a single Cu adatom on Al(111) under 1.5% of biaxial tension | PBEsol (remark: not checked against measurements) | hopping diffusion barrier in the easiest direction: 0.034 eV | barrier for exchange with a surface atom: 0.397 eV